First-principles data

| Formula | Case | Functional | Remark | O 1s XPS binding energy shift (initial-state approximation) referenced to the mean of all O sites in the defect-free film [eV] | Defect-induced initial-state shift in the O 1s binding energy of the same atom [eV] |
|---|---|---|---|---|---|
| InGaZnO4 (amorphous) | O atom (bonded to 2 In and 1 Ga; 2.77 Å from the defect) at an O vacancy holding one H (charge +1; as H on metal; the missing O was bonded to 3 In; nearest metals In at 2.0 Å, In at 2.1 Å, In at 2.3 Å, Zn at 3.1 Å and In at 3.1 Å) | r²SCAN | not checked against measurements; a learned potential made the glass; without the cell's charged background, about 0.2 eV higher per unit of positive charge; with the core hole its sign may differ | -0.22 | -0.03 |